Q: What does HSE06+D3 give for an isolated sheet of ZnAs2F12 [P-1] (1L)?
A: The average nearest-neighbor distance ⟨dNN⟩ is 1.761 Å, the thickness between the outermost atoms is 6.892 Å, the unit-cell edge length a is 4.950 Å and the b-axis lattice constant is 5.238 Å.

Task: estimate the GGA-PBEsol result for the (110) surface of Ru3CoNiAl5 [P4mm] (4.2 Å film).
Answer: average nearest-neighbor distance ⟨dNN⟩ 2.457 Å, film thickness (nucleus to nucleus) 2.312 Å and shortest interatomic contact 2.383 Å

Q: What does r2SCAN meta-GGA give for the (11-20) surface plane of Hf2AlC MAX phase [P63/mmc] (t_film = 4.9 Å)?
A: The average nearest-neighbor distance ⟨dNN⟩ is 2.313 Å, the film thickness (nucleus to nucleus) is 3.093 Å and the shortest interatomic contact is 2.139 Å.

Task: estimate the r2SCAN meta-GGA result for the (100) surface plane of Ca2Pd2Bi [C2/c] (t_film = 19.4 Å).
Answer: average nearest-neighbor distance ⟨dNN⟩ 2.800 Å, film thickness (nucleus to nucleus) 17.58 Å and shortest interatomic contact 2.675 Å

Task: estimate the HSE06 hybrid DFT result for the (11-20) surface plane of Al5P3AsSb [R3m] (t_film = 4.0 Å).
Answer: average nearest-neighbor distance ⟨dNN⟩ 2.342 Å, film thickness (nucleus to nucleus) 3.102 Å and shortest interatomic contact 2.281 Å

Q: What does r2SCAN meta-GGA give for the (110) surface plane of ZrPtCuAl [F-43m] (t_film = 4.5 Å)?
A: The average nearest-neighbor distance ⟨dNN⟩ is 2.555 Å, the film thickness (nucleus to nucleus) is 2.561 Å and the shortest interatomic contact is 2.514 Å.

Q: What does r2SCAN meta-GGA give for the (100) surface plane of MgPb2SSe2 [Imm2] (t_film = 6.1 Å)?
A: The average nearest-neighbor distance ⟨dNN⟩ is 2.768 Å, the film thickness (nucleus to nucleus) is 4.378 Å and the shortest interatomic contact is 2.507 Å.

Q: What does HSE06 hybrid DFT give for the (110) surface plane of RbCuC2 [P4/mmm] (t_film = 12.6 Å)?
A: The average nearest-neighbor distance ⟨dNN⟩ is 1.893 Å, the film thickness (nucleus to nucleus) is 9.658 Å and the shortest interatomic contact is 1.242 Å.

Task: estimate the r2SCAN meta-GGA result for the (110) surface of Nb2WMo [Fm-3m] (6.8 Å film).
Answer: average nearest-neighbor distance ⟨dNN⟩ 2.756 Å, film thickness (nucleus to nucleus) 4.517 Å and shortest interatomic contact 2.736 Å

Q: What does r2SCAN meta-GGA give for the (100) surface of Fe2Pt3 [Fdd2] (4.6 Å film)?
A: The average nearest-neighbor distance ⟨dNN⟩ is 2.557 Å, the film thickness (nucleus to nucleus) is 2.779 Å and the shortest interatomic contact is 2.546 Å.

Task: estimate the r2SCAN meta-GGA result for the (001) surface plane of TiNbGe [I4/mmm] (t_film = 14.2 Å).
Answer: average nearest-neighbor distance ⟨dNN⟩ 2.653 Å, film thickness (nucleus to nucleus) 11.63 Å and shortest interatomic contact 2.620 Å

Q: What does r2SCAN meta-GGA give for the (110) surface plane of Ti5Zn4Al [P4/mmm] (t_film = 7.9 Å)?
A: The average nearest-neighbor distance ⟨dNN⟩ is 2.726 Å, the film thickness (nucleus to nucleus) is 6.006 Å and the shortest interatomic contact is 2.686 Å.

Task: estimate the r2SCAN meta-GGA result for the (110) surface of HfIr5Al4 [P4/mmm] (6.3 Å film).
Answer: average nearest-neighbor distance ⟨dNN⟩ 2.592 Å, film thickness (nucleus to nucleus) 4.833 Å and shortest interatomic contact 2.528 Å

Q: What does r2SCAN meta-GGA give for the (11-20) surface of ScAuSi [P-6m2] (4.2 Å film)?
A: The average nearest-neighbor distance ⟨dNN⟩ is 2.615 Å, the film thickness (nucleus to nucleus) is 2.236 Å and the shortest interatomic contact is 2.537 Å.

Task: estimate the HSE06 hybrid DFT result for the (11-20) surface plane of CsTlTe [P3m1] (t_film = 12.4 Å).
Answer: average nearest-neighbor distance ⟨dNN⟩ 3.317 Å, film thickness (nucleus to nucleus) 10.63 Å and shortest interatomic contact 3.007 Å

Q: What does r2SCAN meta-GGA give for the (010) surface plane of Cs2PdAuO4 [Amm2] (t_film = 7.8 Å)?
A: The average nearest-neighbor distance ⟨dNN⟩ is 2.211 Å, the film thickness (nucleus to nucleus) is 5.016 Å and the shortest interatomic contact is 1.976 Å.

Q: What does r2SCAN meta-GGA give for the (100) surface plane of In2Ga3As3Sb2 [Imm2] (t_film = 8.5 Å)?
A: The average nearest-neighbor distance ⟨dNN⟩ is 2.523 Å, the film thickness (nucleus to nucleus) is 7.211 Å and the shortest interatomic contact is 2.425 Å.

Task: estimate the GGA-PBEsol result for a (010) slab of Fe2PVO7 (~8 Å slab cut parallel to {11-20} of the hexagonal parent structure, with Se occupying the outermost O sites).
Answer: average nearest-neighbor distance ⟨dNN⟩ 1.737 Å, thickness between the outermost atoms 8.493 Å and dNN between a substituted site and the rest of the film 2.354 Å

Q: What does r2SCAN meta-GGA give for the (100) surface of Mg2HfGa5 [I4/mmm] (10.0 Å film)?
A: The average nearest-neighbor distance ⟨dNN⟩ is 2.850 Å, the film thickness (nucleus to nucleus) is 8.810 Å and the shortest interatomic contact is 2.746 Å.

Q: What does r2SCAN meta-GGA give for the (110) surface of HfRhCuZn [F-43m] (8.7 Å film)?
A: The average nearest-neighbor distance ⟨dNN⟩ is 2.510 Å, the film thickness (nucleus to nucleus) is 7.389 Å and the shortest interatomic contact is 2.403 Å.

Task: estimate the r2SCAN meta-GGA result for the (0001) surface plane of Au2Zn3 [P-3m1] (t_film = 10.6 Å).
Answer: average nearest-neighbor distance ⟨dNN⟩ 2.585 Å, film thickness (nucleus to nucleus) 8.861 Å and shortest interatomic contact 2.553 Å

Task: estimate the r2SCAN meta-GGA result for the (010) surface plane of O′3-type Na3SbCo2O6 (t_film = 9.1 Å).
Answer: average nearest-neighbor distance ⟨dNN⟩ 2.088 Å, film thickness (nucleus to nucleus) 8.044 Å and shortest interatomic contact 1.969 Å

Task: estimate the r2SCAN meta-GGA result for the (010) surface plane of TiHf2NbO8 [Cmmm] (t_film = 10.2 Å).
Answer: average nearest-neighbor distance ⟨dNN⟩ 1.981 Å, film thickness (nucleus to nucleus) 9.196 Å and shortest interatomic contact 1.888 Å

Q: What does GGA-PBEsol give for the (11-20) surface plane of SrPtAl2 [R-3m] (t_film = 6.5 Å)?
A: The average nearest-neighbor distance ⟨dNN⟩ is 2.671 Å, the film thickness (nucleus to nucleus) is 4.653 Å and the shortest interatomic contact is 2.426 Å.